reaction Ru(PhEt)(chd)* + O* → Ru(PhEt)* + cyclo[CH(O)CH2CH2CHCHCH]* on Ru(10-15), PhEt: ethylbenzene, chd: 1,3-cyclohexadiene
functional: harmonic transition-state theory on RPBE//rev-vdW-DF2
remark: a bond is so stretched that an adsorbate may be little more than its pieces; the barrier may be far too high, as the path may not begin at the reactant's lowest pose; the path may not begin at the reactant's pose; DFT didn't follow the whole path
base-10 logarithm of the per-site forward rate constant in s⁻¹ at 200 °C and unit coverages: -23.3
base-10 logarithm of the per-site forward rate constant in s⁻¹ at 300 °C and unit coverages: -17.0
base-10 logarithm of the per-site forward rate constant in s⁻¹ at 400 °C and unit coverages: -12.5